Simulation summary

[r²SCAN+D3(BJ)] C20F14N4 (P-1), at a pressure of 3 GPa: unit-cell parameter a = 6.496 Å, b lattice parameter = 7.693 Å, lattice parameter c = 8.281 Å, calculated density = 2.308 g/cc, average nearest-neighbour interatomic distance = 1.332 Å, average first-shell bond length around the F site = 1.321 Å
[r²SCAN+D3(BJ)] carbon diselenide (CSe2) (P4_2/mnm), at a pressure of 1.5 GPa (remark: doubtful): unit-cell parameter a = 5.203 Å, lattice parameter c = 5.776 Å, ΔV/V = -15.91 %
[HSE06] ordered PtGeTe0.5Se0.5 (P2_1), -2% strain applied along the [010] axis: unit-cell parameter a = 6.177 Å, b lattice parameter = 6.031 Å, lattice parameter c = 6.178 Å, calculated density = 10.71 g/cc, average nearest-neighbour interatomic distance = 2.504 Å, distance from tellurium to the closest atom in its first coordination shell = 2.603 Å
[r2SCAN] NbW7 (P4/mmm), at a pressure of 12 GPa: unit-cell parameter a = 4.447 Å, lattice parameter c = 6.279 Å, calculated density = 18.45 g/cc, average nearest-neighbour interatomic distance = 2.719 Å, distance from tungsten to the closest atom in its first coordination shell = 2.716 Å, longest W–neighbour distance in the first coordination sphere = 2.728 Å